| Formula | Space group | System | Theory | Remark | Result |
|---|---|---|---|---|---|
| hydroxylated α-Al2O3(0001) surface with 15.3 bridging OH groups per nm² | - | C atom (bonded to 2 H, O and C; one of 4 alike) of intact adsorbed Hf(OEt)4, coverage 0.73 per nm² | r²SCAN ΔSCF on r²SCAN+rVV10 geometries | not checked against measurements | initial-state part of the C 1s shift (relative to C bonded to 2 H, O and C in gaseous Hf(OEt)4) -0.05 eV |
| uncovered (111) face of copper | - | C atom (bonded to 3 H and N; one of 8 alike) of intact adsorbed Sn(NMe2)4, coverage 0.67 per nm² | r²SCAN ΔSCF on r²SCAN+rVV10 geometries | not checked against measurements; partly dissociated, with a bond stretched by over 18%; at best metastable, as a reacted form is lower | initial-state ΔBE of C 1s (reference: C bonded to 3 H and N in Sn(NMe2)4 vapor, work function of the adsorbate-free surface added) 0.62 eV |
| chlorinated rutile TiO2(110), with 2.6 terminal Cl and 2.6 bridging Cl per nm² | - | C atom (bonded to H and 2 O) of intact adsorbed HCOOH, coverage 0.87 per nm² | r²SCAN ΔSCF on r²SCAN+rVV10 geometries | not checked against measurements | initial-state contribution to the C 1s core-level shift relative to C bonded to H and 2 O in gaseous HCOOH 1.98 eV |
| bare (10-10) facet of hexagonal wurtzite ZnO | - | C atom (in C5HF6O2; bonded to O and 2 C; one of 2 alike) of reacted hexafluoroacetylacetone (enol) (split into C5HF6O2 (on Zn) and H (on O)), coverage 0.75 per nm² | r²SCAN ΔSCF on r²SCAN+rVV10 geometries | not checked against measurements; other products may be lower | initial-state part of the C 1s shift (relative to C bonded to O and 2 C in gaseous Hhfac, a mean over 2 such atoms) -0.37 eV |
| hydroxylated hexagonal La2O3(0001), with 10.0 OH per nm² | - | C atom (in C9H24N3Zr; bonded to 2 H, N and C; one of 3 alike) of the adsorbed product of the step O-H* + Zr(NEtMe)4 → O-Zr(NEtMe)3* + HNEtMe, coverage 0.83 per nm² | r²SCAN ΔSCF on r²SCAN+rVV10 geometries | not checked against measurements; one of several forms of this termination; the surface is metastable, as it has a lower form; the product may have lower forms | initial-state part of the C 1s shift (relative to C bonded to 2 H, N and C in gaseous Zr(NEtMe)4) -0.41 eV |
| pristine monoclinic HfO2(-111) | - | C atom (in C12H10Co2O6; bonded to 3 C and Co) of reacted dicobalt hexacarbonyl tert-butylacetylene (rearranged), coverage 0.76 per nm² | r²SCAN ΔSCF on r²SCAN+rVV10 geometries | not checked against measurements; other products may be lower | initial-state part of the C 1s shift (relative to C bonded to 2 C and 2 Co in gaseous CCTBA) 0.68 eV |
| Mo(110), with half a layer of O in threefold hollows (2×1) | - | C atom (in C8H21N2Si; bonded to 3 H and C; one of 4 alike) of reacted SiH2(NEt2)2 (split into C8H21N2Si (on O) and H (on Mo)), coverage 0.55 per nm² | r²SCAN ΔSCF on r²SCAN+rVV10 geometries | not checked against measurements; other products may be lower | initial-state part of the C 1s shift (relative to C bonded to 3 H and C in gaseous SiH2(NEt2)2, after adding the adsorbate-free surface's work function) 0.92 eV |
| cubic BAs | F-43m, no. 216 | complex formed by an As-on-B antisite and C at the As position, charge -1, atom: C with 3 B at 1.63 to 1.68 Å and 1 As at 2.16 Å, part of the defect | r²SCAN ΔSCF | such values missed their lab check; one k-point can split like atoms by about 0.3 eV | initial-state component of the C 1s XPS chemical shift, referenced to carbon substituting for arsenic in the -1 charge state -0.25 eV |
| uncovered (0001) face of cobalt | - | C atom (bonded to 3 H and Pt; one of 3 alike) of intact adsorbed Pt(MeCp)Me3, coverage 1.19 per nm² | r²SCAN ΔSCF on r²SCAN+rVV10 geometries | not checked against measurements; at best metastable, as a reacted form is lower | initial-state part of the C 1s shift (relative to C bonded to 3 H and Pt in gaseous Pt(MeCp)Me3, after adding the adsorbate-free surface's work function) 1.83 eV |
| ZrO2(-111) (monoclinic, hydroxylated, bridging OH at 4.5 nm⁻²) | - | C atom (bonded to 3 H and C; one of 3 alike) of intact adsorbed dicobalt hexacarbonyl tert-butylacetylene, coverage 0.75 per nm² | r²SCAN ΔSCF on r²SCAN+rVV10 geometries | not checked against measurements; at best metastable, as a reacted form is lower | initial-state part of the C 1s shift (relative to C bonded to 3 H and C in gaseous CCTBA) 0.04 eV |
| clean AlN(10-10) | - | C atom (in C12H10Co2O6; bonded to O and Co; one of 3 alike) of reacted dicobalt hexacarbonyl tert-butylacetylene (rearranged), coverage 0.59 per nm² | r²SCAN ΔSCF on r²SCAN+rVV10 geometries | not checked against measurements; other products may be lower | initial-state part of the C 1s shift (relative to C bonded to O and Co in gaseous CCTBA, a mean over 6 such atoms) 0.30 eV |
| Si(100)-(2×1), with one F on each dimer atom | - | C atom (in CO2; bonded to 2 O, and to Si of the surface) of reacted CO2 (inserted into a surface Si-Si bond), coverage 0.85 per nm² | r²SCAN ΔSCF on r²SCAN+rVV10 geometries | not checked against measurements; other products may be lower | initial-state component of the C 1s binding energy shift with respect to C coordinated by 2 O atoms in gaseous CO2 -0.02 eV |